LAK on r2SCAN geometries predicts that an In atom (neighbours O at 2.02, 2.09 and 2.16 Å; nearest metal In at 3.21 Å; 1.88 Å from the defect) with the most spin in its sphere at an O vacancy (charge +1; the missing O was bonded to 3 In; nearest metals In at 1.9 Å, In at 2.1 Å, In at 2.3 Å, In at 3.4 Å and In at 3.4 Å) in amorphous In-Ga oxide (In:Ga = 2:1) (remark: not checked against measurements; a learned potential made the glass; the isotropic part lacks core polarization; this form is never the stable one in HSE06) has an isotropic hyperfine interaction with the indium-115 nucleus of 2948 MHz, a smallest-magnitude principal value of the ¹¹⁵In hyperfine tensor of 2859 MHz, a ¹¹⁵In hyperfine coupling tensor principal component (intermediate in magnitude) of 2865 MHz and a ¹¹⁵In hyperfine coupling tensor principal component (largest in magnitude) of 3120 MHz. r²SCAN predicts that an In atom (neighbours O at 2.08, 2.09, 2.11, 2.24 and 2.28 Å; nearest metal Zn at 3.07 Å; 4.08 Å from the defect) at interstitial H (charge 0; as H on metal; nearest metals Zn at 1.6 Å, Zn at 2.1 Å, Zn at 2.8 Å, Zn at 3.2 Å and In at 3.3 Å) in amorphous multicomponent oxide with In, Ga and Zn cations in a mole ratio of 1:1:2 (remark: a learned potential made the glass; the structure isn't a minimum in HSE06; this method's Ga and In couplings were 30 to 70% too small in two measured radicals; the isotropic part lacks core polarization; this form is never the stable one in HSE06) has an isotropic hyperfine interaction with the indium-115 nucleus of -25.4 MHz, a smallest-magnitude principal value of the ¹¹⁵In hyperfine tensor of -23.1 MHz, a ¹¹⁵In hyperfine coupling tensor principal component (intermediate in magnitude) of -26.1 MHz and a ¹¹⁵In hyperfine coupling tensor principal component (largest in magnitude) of -26.8 MHz.